Task: estimate the LDA result for a bilayer of α-In2Se3-type Ga2Se3 (fourfold side down) in AbBcA AcCbA stacking (bottom-up stacking notation, uppercase anions) (remark: not checked against measurements; rough, as the gap is nearly or fully closed).
Answer: energy relative to AbBcA BaAcB stacking 69.12 meV per unit cell, interlayer spacing d (between the facing atomic planes) 3.809 Å and electrostatic potential difference (vacuum above minus vacuum below) -2135.3 mV

Q: What does LDA give for a bilayer of α-In2Se3-type In2S3 (fourfold side down) in AbBcA AcCbA stacking (bottom-up stacking notation, uppercase anions) (remark: not checked against measurements; rough, as the gap is nearly or fully closed; a layer's own planes slip at some shifts, so it may keep its form only by symmetry)?
A: The energy relative to AbBcA BaAcB stacking is 81.82 meV per unit cell, the interlayer spacing d (between the facing atomic planes) is 3.641 Å and the electrostatic potential difference (vacuum above minus vacuum below) is -2657.7 mV.

Task: estimate the HSE06-D3(BJ) on r2SCAN+rVV10 geometries result for a bilayer of α-In2Se3-type Ga2S3 (fourfold side down) midway between AbBcA BaAcB and AbBcA CbBaC stacking (sites lettered from the bottom, anions in capitals) (remark: not checked against measurements; sensitive to the layer spacing, which this method didn't relax).
Answer: energy relative to AbBcA BaAcB stacking 21.11 meV per unit cell